compound	space group	case	functional	energy change on hydrolysis to give H2Te [eV per H₂O]
GaLa5Te4	I4/m, #87	anion: Te	r2SCAN+rVV10	0.13